Relaxed structures from a DFT study of interstitial B near the interface of amorphous Al2O3 on amorphous InGa3Zn2O8

They can include metastable forms and reference structures, such as a clean host or a free molecule. Learned potentials proposed many of the starting structures, and made any amorphous part.

A periodic cell (Al52BGa30In10O158Zn20, charge +2, net moment 1 μB), relaxed in r2SCAN:
271
Lattice="11 0 0 0 11 0 0 0 25.3497" pbc="T T T"
O 7.844 9.268 0.209
In 2.445 3.869 0.291
O 0.314 9.938 0.275
Zn 7.304 0.096 0.708
Zn 3.568 0.719 0.693
O 5.593 7.078 0.7
Ga 5.801 5.223 1.019
Ga 3.529 7.264 1.002
Ga 9.577 9.13 0.958
O 5.82 3.182 1.123
O 9.177 3.773 1.236
O 1.608 7.802 1.25
O 3.737 5.316 1.264
In 0.191 6.306 1.527
O 0.095 1.101 1.615
B 8.958 5.062 1.567
O 7.892 5.784 1.56
O 2.926 2.353 1.699
Zn 0.017 2.968 1.667
O 3.306 10.168 1.756
Zn 1.464 9.765 1.861
O 8.88 10.558 2.137
O 6.141 0.349 2.243
O 0.849 4.468 2.446
O 9.879 7.902 2.45
Ga 5.971 2.114 2.597
O 3.925 7.804 2.769
O 5.767 5.447 2.981
Ga 10.202 0.421 3.125
Zn 3.998 4.63 3.149
O 7.123 8.116 3.147
Ga 2.765 2.067 3.498
Zn 8.507 6.885 3.469
Ga 5.562 7.29 3.459
Ga 3.824 9.901 3.479
O 7.43 2.598 3.599
O 0.419 9.979 3.562
In 7.194 10.11 3.609
O 4.601 2.705 3.796
O 0.904 6.758 3.829
Zn 7.149 4.459 3.955
Ga 10.845 8.255 4.039
O 2.906 0.421 4.167
Ga 1.176 4.821 4.219
O 10.075 1.877 4.25
Zn 2.771 7.17 4.362
O 5.336 9.765 4.49
O 1.726 2.958 4.688
O 3.012 5.242 4.675
O 8.518 5.511 4.723
O 8.649 10.811 4.914
Ga 8.309 1.721 5.035
O 2.837 8.975 5.007
O 4.966 7.254 5.216
Zn 1.591 10.524 5.162
Ga 5.322 2.57 5.545
O 9.987 8.072 5.613
O 6.073 4.236 5.687
O 6.545 1.217 5.776
Zn 10.709 2.848 5.881
O 0.443 4.725 5.928
Ga 4.452 8.876 6.052
Zn 4.829 5.714 6.268
O 8.749 2.881 6.476
In 2.353 3.891 6.677
In 7.836 5.027 6.721
Zn 10.721 6.416 6.658
In 9.166 9.715 6.706
O 0.503 10.345 6.665
O 3.984 2.497 6.774
O 4.443 10.528 6.99
Ga 6.235 10.927 7.11
O 7.101 9.322 7.167
O 1.406 7.132 7.373
O 0.924 2.448 7.506
O 6.229 6.167 7.63
O 3.662 5.14 7.722
O 9.324 5.878 7.794
Ga 0.872 8.793 7.753
Zn 1.489 0.581 7.859
O 4.169 8.168 7.859
O 9.031 0.33 8.107
O 10.138 8.838 8.447
O 6.182 1.2 8.521
Ga 4.5 1.98 8.47
In 8.091 2.201 8.463
Zn 2.926 6.775 8.687
Ga 3.862 9.909 8.748
O 7.169 4.088 8.791
In 6.187 7.951 8.782
O 1.987 9.731 8.824
Ga 5.427 4.93 8.911
O 3.208 0.838 8.992
Ga 0.381 2.767 9.297
Zn 8.87 5.097 9.496
O 9.638 3.228 9.56
O 4.59 3.363 9.675
O 5.478 9.758 9.685
O 0.274 0.935 9.828
O 1.67 3.996 9.789
Ga 9.635 10.954 9.834
Ga 9.509 7.912 9.886
O 4.85 6.363 9.962
O 7.771 7.386 9.985
Zn 1.945 0.14 10.447
Zn 6.345 0.245 10.54
O 8.203 1.014 10.549
O 2.071 7.02 10.544
O 10.04 6.302 10.588
Ga 3.136 3.378 10.817
O 9.83 9.482 10.982
In 0.823 5.455 11.174
O 3.029 9.82 11.271
O 2.499 1.818 11.57
In 9.162 2.553 11.694
Ga 4.499 6.384 11.775
Zn 7.925 6.354 11.761
O 0.014 3.547 11.942
Ga 2.223 8.319 11.88
O 5.341 1.042 12.013
O 3.535 4.721 12.029
O 8.211 4.443 12.088
O 6.135 6.89 12.419
Zn 3.74 0.138 12.526
O 10.329 1.088 12.834
Ga 1.117 1.559 12.827
Ga 9.893 9.101 12.833
O 3.519 7.484 12.95
O 8.537 7.848 12.987
O 0.675 8.337 12.996
O 0.684 5.639 13.286
Ga 6.194 1.863 13.381
O 2.008 0.053 13.476
Ga 6.772 8.249 13.536
O 8.042 2.108 13.608
O 5.998 3.677 13.628
Al 0.081 4.056 13.665
Zn 4.118 4.132 13.748
O 6.569 10.043 13.747
Al 7.832 4.088 13.795
O 1.298 2.858 14.078
Al 0.744 7.059 14.271
O 9.745 10.022 14.42
Ga 9.467 0.931 14.589
O 9.57 4.023 14.564
O 7.527 5.589 14.77
Al 3.777 7.493 14.801
O 4.24 5.697 14.991
O 5.533 1.356 15.086
O 5.804 7.607 15.075
O 3.402 9.295 15.06
Al 2.029 10.454 15.119
O 2.131 6.789 15.264
O 10.37 7.266 15.315
Al 6.499 10.841 15.289
O 3.32 3.421 15.485
Al 5.91 5.774 15.604
Al 8.811 6.476 15.708
Al 1.481 2.495 15.844
O 8.095 0.349 15.898
O 10.573 1.887 15.89
Al 2.591 5.121 15.866
Al 9.984 8.979 15.918
O 2.319 0.936 16.018
O 0.712 9.633 16.031
Al 4.824 2.684 16.142
O 0.887 4.266 16.142
O 8.307 8.202 16.063
Al 9.894 3.561 16.378
O 5.869 4.105 16.457
O 5.783 9.805 16.498
Al 6.632 8.206 16.704
Al 4.115 9.361 16.698
O 8.178 2.843 16.913
O 9.066 5.167 16.913
O 4.136 7.65 16.985
O 6.766 6.353 17.156
Al 7.404 4.389 17.324
Al 8.068 1.19 17.462
O 4.385 1.905 17.625
O 2.733 5.305 17.607
O 2.957 10.169 17.631
O 1.627 2.497 17.801
Al 1.202 9.589 17.767
Al 2.755 0.989 17.897
Al 2.977 6.98 18.125
O 10.279 9.076 18.123
O 10.379 3.433 18.232
Al 1.274 4.328 18.197
O 1.496 7.928 18.24
O 6.638 0.592 18.33
O 6.965 8.531 18.427
O 9.443 0.78 18.503
O 0.979 0.17 18.599
Al 0.013 1.777 18.558
O 0.215 5.702 18.608
Al 7.356 6.831 18.888
Al 9.571 5.023 18.966
Al 10.853 7.405 18.972
O 7.623 4.694 19.061
O 9.087 6.822 19.114
Al 5.202 1.497 19.159
Al 6.488 10.036 19.345
Al 9.542 10.202 19.352
O 3.497 0.876 19.646
O 4.865 9.301 19.673
O 3.586 6.803 19.752
O 1.991 4.215 19.98
O 6.062 6.391 20.018
O 6.016 2.855 20.086
O 0.538 1.855 20.288
O 8.043 9.997 20.252
Al 6.222 4.653 20.407
Al 1.081 0.103 20.477
O 5.78 0.399 20.617
Al 5.015 7.766 20.624
O 2.207 9.692 20.59
O 9.866 4.684 20.747
Al 3.047 5.454 20.718
O 0.279 7.447 20.706
Al 3.886 10.417 20.672
O 10.531 10.269 20.783
Al 1.443 3.023 21.177
O 4.476 4.57 21.314
Al 6.561 1.765 21.421
Al 1.859 8.097 21.524
Al 0.228 5.775 21.561
O 6.378 8.372 21.676
O 8.272 2.112 21.899
Al 8.84 3.872 21.917
O 7.274 4.751 21.918
O 1.992 6.239 21.877
O 3.72 8.188 21.887
Al 7.719 9.387 21.885
O 2.817 2.364 22.139
O 1.125 0.309 22.286
O 0.707 4.037 22.373
O 4.013 10.876 22.515
Al 4.197 3.363 22.564
Al 10.763 10.075 22.578
O 9.228 8.941 22.734
O 5.689 2.406 22.834
O 7.168 10.882 22.898
Al 2.581 0.806 23.02
O 10.303 6.026 23.067
O 0.939 8.75 23.075
Al 6.694 5.699 23.308
Al 8.489 1.046 23.357
O 5.122 6.303 23.422
Al 4.299 7.806 23.468
Al 9.445 7.411 23.64
Al 5.444 10.676 23.552
O 9.331 3.75 23.652
O 10.05 0.389 23.816
Al 0.036 4.339 23.949
O 7.743 6.958 24.036
O 5.448 9.032 24.192
O 4.018 3.431 24.338
O 6.679 4.437 24.649
O 2.983 7.876 24.648
O 2.15 0.706 24.702
Al 5.593 2.583 24.709
O 7.697 1.72 24.841
Al 1.161 8.351 24.819
O 5.222 0.806 24.931
O 0.483 2.777 24.992
Ga 8.213 3.467 25.043
Al 6.681 8.052 25.033
Al 0.395 0.851 25.139
O 0.98 5.301 25.13
O 10.337 7.713 25.155

A periodic cell (Al52BGa30In10O158Zn20, charge +3), relaxed in r2SCAN:
271
Lattice="11 0 0 0 11 0 0 0 25.3497" pbc="T T T"
O 0.849 5.192 0.017
In 2.531 3.834 0.078
O 7.844 9.286 0.168
O 0.342 9.966 0.187
Zn 3.923 10.938 0.265
Zn 7.167 0.078 0.536
O 5.726 7.035 0.779
Ga 5.606 5.159 0.866
Ga 9.562 9.236 0.93
O 5.651 2.986 1.03
O 3.686 5.37 1.044
Ga 3.396 7.29 1.012
O 1.56 7.882 1.248
O 9.236 3.231 1.461
In 0.047 6.485 1.504
O 0.353 0.935 1.672
Zn 0.486 2.807 1.696
O 3.276 10.078 1.731
O 9.053 5.56 1.826
Zn 1.387 10.004 1.892
O 6.071 0.239 2.147
O 2.486 3.088 2.083
B 9.618 4.368 2.116
O 8.879 10.664 2.06
O 9.825 8.06 2.436
Ga 5.916 2.006 2.555
O 3.914 7.738 2.722
O 10.863 4.308 2.773
O 5.729 5.279 2.809
Zn 3.834 4.504 2.957
Ga 10.177 0.441 3.129
O 7.12 7.999 3.096
Ga 5.556 7.139 3.322
Zn 8.533 6.784 3.399
Ga 3.822 9.861 3.455
In 7.193 10.016 3.497
Ga 2.697 2.087 3.643
O 7.331 2.513 3.598
O 0.374 9.987 3.609
O 0.778 6.7 3.683
O 4.547 2.583 3.771
Zn 7.072 4.388 3.932
O 2.8 0.366 4.046
Ga 10.788 8.27 4.032
O 10.009 1.823 4.303
Ga 0.981 4.82 4.267
Zn 2.722 7.121 4.274
O 5.337 9.737 4.444
O 2.846 5.204 4.452
O 8.418 5.455 4.716
O 1.579 2.951 4.784
O 2.826 8.921 4.93
O 8.569 10.736 4.877
Ga 8.238 1.652 5.036
O 4.932 7.167 5.098
Zn 1.584 10.462 5.179
Ga 5.277 2.531 5.524
O 9.98 8.049 5.619
O 6.001 4.204 5.653
O 6.498 1.189 5.798
Zn 10.631 2.821 5.931
O 0.355 4.746 5.998
Ga 4.466 8.803 5.983
Zn 4.797 5.699 6.246
O 8.677 2.846 6.472
O 3.911 2.475 6.735
In 2.262 3.88 6.727
In 7.785 4.989 6.704
Zn 10.66 6.434 6.739
In 9.108 9.684 6.695
O 0.5 10.334 6.683
O 4.389 10.481 6.915
Ga 6.178 10.891 7.109
O 7.048 9.285 7.153
O 1.373 7.13 7.374
O 0.852 2.449 7.544
O 6.183 6.137 7.609
O 3.606 5.139 7.673
O 9.229 5.887 7.807
O 4.153 8.128 7.788
Ga 0.839 8.787 7.776
Zn 1.427 0.584 7.874
O 8.987 0.304 8.098
Ga 4.441 1.97 8.435
O 10.092 8.812 8.427
O 6.118 1.178 8.513
In 8.037 2.175 8.465
Zn 2.898 6.772 8.671
Ga 3.82 9.881 8.674
O 7.125 4.066 8.792
In 6.153 7.929 8.765
O 3.156 0.811 8.941
Ga 5.399 4.916 8.902
O 1.967 9.674 8.87
Ga 0.338 2.765 9.343
Zn 8.821 5.083 9.503
O 9.586 3.215 9.567
O 4.531 3.359 9.633
O 5.422 9.748 9.634
O 0.244 0.92 9.833
O 1.636 4.01 9.778
Ga 9.594 10.954 9.834
O 4.819 6.356 9.943
Ga 9.461 7.91 9.881
O 7.724 7.393 9.994
Zn 1.934 0.128 10.441
Zn 6.278 0.236 10.52
O 8.155 1.01 10.542
O 2.067 7.024 10.54
O 10.005 6.302 10.575
Ga 3.107 3.396 10.809
O 9.799 9.48 10.971
In 0.795 5.478 11.156
O 3.02 9.841 11.305
O 2.468 1.832 11.545
In 9.12 2.559 11.691
Ga 4.478 6.401 11.763
Zn 7.898 6.366 11.767
O 10.986 3.556 11.924
Ga 2.213 8.332 11.87
O 5.323 1.061 12.012
O 3.534 4.729 12.019
O 8.195 4.462 12.102
O 6.11 6.915 12.417
Zn 3.719 0.167 12.54
O 10.312 1.118 12.835
Ga 1.1 1.593 12.819
Ga 9.881 9.109 12.821
O 3.5 7.491 12.951
O 8.524 7.857 12.994
O 0.663 8.351 12.982
O 0.679 5.651 13.269
Ga 6.183 1.888 13.373
O 1.989 0.099 13.488
Ga 6.76 8.276 13.527
O 8.032 2.141 13.614
O 5.986 3.7 13.649
Al 0.056 4.076 13.641
Zn 4.108 4.169 13.746
Al 7.822 4.111 13.812
O 6.58 10.071 13.75
O 1.28 2.894 14.077
Al 0.752 7.072 14.25
O 9.754 10.043 14.407
Ga 9.475 0.96 14.587
O 9.568 4.068 14.581
O 7.526 5.613 14.795
Al 3.771 7.52 14.797
O 4.24 5.728 15.001
O 5.537 1.384 15.086
O 5.812 7.636 15.078
O 3.396 9.329 15.056
Al 2.022 10.491 15.122
O 2.127 6.813 15.266
O 10.382 7.289 15.296
Al 6.513 10.878 15.289
O 3.317 3.451 15.487
Al 5.907 5.809 15.617
Al 8.83 6.499 15.7
Al 1.478 2.531 15.843
O 8.113 0.394 15.892
O 10.572 1.929 15.903
Al 2.597 5.151 15.877
Al 10 8.997 15.884
O 2.319 0.971 16.029
O 0.717 9.663 16.049
Al 4.838 2.727 16.13
O 8.329 8.221 16.085
O 0.893 4.297 16.178
Al 9.905 3.609 16.397
O 5.875 4.145 16.473
O 5.795 9.84 16.497
Al 6.638 8.234 16.702
Al 4.123 9.403 16.683
O 9.078 5.221 16.945
O 8.189 2.908 16.952
O 4.146 7.692 16.977
O 6.746 6.387 17.193
Al 7.402 4.455 17.348
Al 8.103 1.241 17.451
O 4.41 1.959 17.623
O 2.752 5.338 17.622
O 2.981 10.213 17.645
O 1.64 2.53 17.821
Al 1.224 9.62 17.783
Al 2.786 1.041 17.885
Al 3.016 7.011 18.13
Al 1.289 4.363 18.205
O 10.336 9.101 18.165
O 6.665 0.644 18.299
O 10.393 3.481 18.266
O 1.545 7.965 18.283
O 6.955 8.566 18.424
O 9.468 0.828 18.509
O 0.993 0.2 18.631
Al 0.039 1.824 18.582
O 0.248 5.745 18.642
Al 7.391 6.889 18.914
Al 9.601 5.08 18.991
Al 10.89 7.449 19
Al 5.257 1.575 19.149
O 7.606 4.818 19.094
O 9.123 6.878 19.147
Al 6.518 10.099 19.311
Al 9.605 10.25 19.339
O 3.539 0.94 19.635
O 3.691 6.815 19.742
O 4.892 9.351 19.679
O 2.014 4.252 20.014
O 6.086 2.933 20.085
O 8.092 9.96 20.184
O 0.57 1.896 20.319
O 6.226 6.58 20.253
Al 1.096 0.145 20.497
Al 6.291 4.749 20.473
O 5.883 0.467 20.585
O 2.219 9.71 20.593
Al 3.867 10.47 20.595
Al 3.094 5.487 20.713
O 0.306 7.473 20.745
Al 5.014 7.861 20.664
O 9.903 4.735 20.789
O 10.537 10.342 20.819
Al 1.479 3.055 21.213
O 4.542 4.627 21.303
Al 6.69 1.817 21.376
Al 1.873 8.121 21.548
Al 0.266 5.794 21.583
O 8.389 2.197 21.88
O 2.027 6.246 21.888
O 3.737 8.137 21.933
O 6.232 8.889 21.89
Al 7.865 9.502 21.851
Al 8.914 3.935 22.006
O 7.331 4.775 22.007
O 2.889 2.388 22.127
O 1.19 0.343 22.315
O 0.738 4.039 22.45
O 4.066 10.843 22.403
Al 4.31 3.356 22.499
Al 10.806 10.125 22.598
O 9.301 8.945 22.717
O 5.802 2.441 22.78
O 7.369 10.967 22.831
Al 2.694 0.807 22.985
O 10.344 6.018 23.116
O 0.973 8.786 23.076
Al 5.632 10.317 23.121
Al 8.577 1.183 23.37
Al 6.764 5.672 23.421
O 5.166 6.238 23.501
Al 4.281 7.709 23.519
Al 9.471 7.428 23.634
O 10.112 0.459 23.827
O 9.344 3.738 23.791
Al 0.023 4.352 24.012
O 7.764 7.021 23.994
O 4.148 3.359 24.278
O 5.371 8.959 24.285
Al 5.691 2.343 24.628
O 2.936 7.84 24.64
O 5.417 0.545 24.665
O 2.338 0.665 24.703
O 7.638 1.816 24.798
Al 1.147 8.415 24.825
O 6.837 4.566 24.865
O 0.649 2.703 24.981
Al 0.528 0.813 25.099
O 10.333 7.761 25.148
Al 6.692 8.038 25.062
Ga 8.286 3.494 25.289

A periodic cell (Al52BGa30In10O158Zn20, charge +3), relaxed in r2SCAN:
271
Lattice="11 0 0 0 11 0 0 0 25.3497" pbc="T T T"
Ga 8.471 3.948 0.017
O 9.475 5.598 0.095
O 7.88 9.334 0.17
O 0.177 9.866 0.319
In 2.539 3.698 0.529
Zn 7.298 0.226 0.621
Zn 3.651 0.544 0.657
Ga 5.54 5.149 0.909
O 3.652 5.421 1.05
O 5.928 7.085 0.951
Ga 3.258 7.263 1.003
Ga 9.493 9.176 1.072
O 5.717 3.17 1.163
O 1.421 7.684 1.174
In 0.01 6.144 1.6
O 0.1 1.083 1.714
O 3.038 2.106 1.723
O 3.24 10.003 1.711
O 8.876 3.645 1.759
Zn 1.391 9.707 1.882
O 6.149 0.342 2.195
O 8.851 10.571 2.189
Zn 10.555 2.863 2.256
O 0.871 4.351 2.306
O 9.848 7.79 2.285
Ga 5.944 2.098 2.606
O 3.953 7.71 2.68
O 6.048 5.322 2.804
Ga 5.729 7.206 3.01
Ga 10.189 0.317 3.234
Zn 7.861 4.342 3.249
O 7.281 8.103 3.328
Ga 3.804 9.812 3.433
Ga 2.821 1.956 3.511
O 0.369 9.835 3.581
In 7.187 10.149 3.596
O 0.899 6.648 3.746
O 7.283 2.534 3.795
O 4.614 2.531 3.897
Ga 10.751 8.091 3.905
Zn 4.783 4.58 4.026
O 2.812 0.278 4.121
Ga 1.307 4.727 4.118
O 10.068 1.955 4.157
Zn 2.861 7.063 4.264
O 5.328 9.807 4.422
O 1.75 2.896 4.618
Zn 8.229 7.131 4.602
O 3.078 5.18 4.676
O 8.495 5.315 4.736
O 8.765 10.813 4.878
O 5.131 7.173 5.012
O 2.894 8.839 4.958
Ga 8.305 1.674 5.081
Zn 1.604 10.323 5.177
O 9.784 7.989 5.457
Ga 5.391 2.398 5.617
O 5.855 4.184 5.713
O 0.518 4.663 5.836
O 6.63 1.093 5.929
Zn 10.707 2.86 5.89
Ga 4.574 8.786 5.927
Zn 4.786 5.919 6.387
O 8.786 2.771 6.524
In 2.413 3.813 6.627
In 7.712 4.789 6.64
In 9.199 9.691 6.722
O 0.475 10.212 6.661
O 3.974 2.364 6.783
Zn 10.761 6.208 6.768
O 4.487 10.408 6.937
O 7.14 9.207 7.114
O 1.403 7.022 7.345
Ga 6.259 10.804 7.253
O 0.93 2.399 7.479
O 6.258 6.09 7.648
O 3.66 5.084 7.735
O 9.224 5.717 7.656
O 4.2 8.036 7.756
Ga 0.869 8.669 7.781
Zn 1.432 0.502 7.855
O 8.992 0.23 8.181
O 10.116 8.64 8.363
Ga 4.464 1.906 8.498
In 8.079 2.126 8.534
O 6.153 1.132 8.602
Zn 2.914 6.694 8.724
Ga 3.851 9.801 8.653
O 7.127 3.991 8.759
In 6.191 7.862 8.788
O 1.992 9.607 8.818
O 3.184 0.718 8.93
Ga 5.397 4.851 8.909
Ga 0.381 2.737 9.27
Zn 8.837 5.085 9.425
O 9.643 3.203 9.575
O 5.489 9.709 9.588
O 4.551 3.3 9.684
O 0.289 0.887 9.783
O 1.642 3.971 9.8
Ga 9.505 7.884 9.903
Ga 9.617 10.982 9.929
O 4.846 6.308 9.961
O 7.777 7.32 9.982
Zn 1.976 0.097 10.428
O 10.049 6.246 10.509
O 2.054 6.976 10.546
Zn 6.289 0.212 10.559
O 8.182 1.03 10.595
Ga 3.105 3.362 10.834
O 9.832 9.454 10.966
In 0.788 5.41 11.214
O 3.047 9.786 11.269
O 2.473 1.776 11.521
In 9.17 2.607 11.736
Zn 7.891 6.348 11.773
Ga 4.482 6.372 11.782
Ga 2.208 8.298 11.864
O 5.321 1.017 12.036
O 3.531 4.703 12.033
O 0.01 3.56 12.055
O 8.157 4.456 12.096
O 6.109 6.924 12.415
Zn 3.716 0.111 12.55
O 10.299 1.049 12.797
Ga 1.082 1.542 12.781
Ga 9.883 9.114 12.844
O 3.499 7.48 12.95
O 8.519 7.865 12.977
O 0.655 8.351 12.974
O 0.721 5.662 13.301
Ga 6.182 1.867 13.39
O 1.978 0.034 13.46
Ga 6.756 8.267 13.547
O 8.032 2.123 13.622
O 5.976 3.679 13.652
Al 0.17 4.089 13.844
Zn 4.096 4.138 13.765
Al 7.81 4.109 13.814
O 6.563 10.06 13.773
O 1.371 2.793 14.03
Al 0.742 7.094 14.265
O 9.726 10.041 14.429
Ga 9.452 0.954 14.586
O 9.534 4.064 14.564
O 7.496 5.615 14.794
Al 3.765 7.527 14.797
O 4.211 5.726 14.993
O 5.519 1.377 15.106
O 5.787 7.633 15.092
O 3.415 9.333 15.065
Al 2.025 10.478 15.114
O 2.119 6.865 15.281
O 10.359 7.3 15.3
Al 6.488 10.866 15.312
O 3.305 3.457 15.51
Al 5.876 5.804 15.625
Al 8.807 6.503 15.692
Al 1.514 2.535 15.801
O 0.83 4.329 15.841
Al 2.543 5.171 15.84
O 8.082 0.394 15.909
O 10.564 1.939 15.88
Al 9.977 9.004 15.921
O 2.315 0.96 16.018
O 0.713 9.648 16.031
O 8.3 8.22 16.082
Al 4.815 2.719 16.153
Al 9.87 3.618 16.36
O 5.848 4.143 16.483
O 5.783 9.83 16.532
Al 6.625 8.225 16.724
Al 4.11 9.385 16.714
O 8.171 2.921 16.933
O 9.065 5.234 16.939
O 4.113 7.675 17.005
O 6.726 6.381 17.196
Al 7.38 4.461 17.35
Al 8.048 1.262 17.456
O 4.364 1.96 17.645
O 2.633 5.346 17.586
O 2.959 10.208 17.645
O 1.628 2.605 17.736
Al 1.202 9.63 17.763
Al 2.745 1.038 17.875
Al 2.953 7.007 18.143
O 10.282 9.143 18.139
O 10.414 3.53 18.205
O 6.611 0.688 18.327
O 1.483 7.978 18.301
Al 1.315 4.362 18.362
O 0.991 0.247 18.542
O 9.45 0.871 18.465
Al 0.015 1.846 18.485
O 6.943 8.562 18.451
O 0.253 5.743 18.774
Al 7.345 6.868 18.924
Al 9.562 5.086 18.973
Al 10.834 7.478 19.021
O 7.597 4.775 19.097
O 9.087 6.88 19.104
Al 5.183 1.603 19.19
Al 6.459 10.104 19.291
Al 9.554 10.31 19.329
O 4.828 9.375 19.646
O 3.432 0.976 19.672
O 3.618 6.814 19.753
O 2.123 4.232 20.034
O 0.59 1.96 20.198
O 5.984 2.934 20.164
O 6.115 6.495 20.161
O 8.027 10.143 20.183
Al 1.132 0.211 20.417
Al 6.233 4.725 20.507
O 5.731 0.469 20.61
Al 5.01 7.875 20.638
O 2.22 9.771 20.609
O 10.56 10.417 20.743
Al 3.902 10.523 20.664
O 9.81 4.776 20.774
Al 3.079 5.536 20.811
O 0.185 7.548 20.782
Al 1.532 3.014 21.179
Al 6.577 1.781 21.48
O 4.504 4.697 21.485
Al 0.175 5.813 21.541
Al 1.813 8.199 21.535
O 6.299 8.668 21.709
O 8.295 2.215 21.846
Al 7.657 9.691 21.839
O 1.905 6.301 21.878
O 3.696 8.157 21.913
Al 8.842 3.937 21.973
O 7.285 4.83 22.032
O 1.131 0.519 22.227
O 2.854 2.44 22.259
O 0.65 4.031 22.297
Al 10.769 10.317 22.544
O 4.015 10.907 22.522
O 9.187 9.242 22.645
Al 4.245 3.425 22.693
O 7.167 0.143 22.878
O 5.742 2.49 22.883
O 10.05 6.115 23.028
O 0.941 8.964 23.032
Al 2.59 0.824 23.065
Al 6.679 5.768 23.414
Al 9.268 7.696 23.384
Al 8.577 1.437 23.476
Al 4.281 7.906 23.519
Al 5.477 10.717 23.526
O 9.409 3.491 23.706
O 5.135 6.423 23.7
O 10.094 0.572 23.883
Al 0.18 3.833 23.929
O 7.678 7.167 23.896
O 5.427 9.106 24.271
O 4.109 3.448 24.459
B 10.443 6.099 24.486
O 2.136 0.489 24.723
O 0.68 5.388 24.72
O 2.928 8.005 24.659
Al 1.128 8.454 24.749
Al 5.783 2.567 24.765
O 6.776 4.587 24.8
O 10.468 7.594 24.755
O 5.28 0.796 24.932
O 7.658 1.962 24.934
O 0.787 2.688 25.062
Al 6.674 8.109 25.062
Al 0.433 0.827 25.271
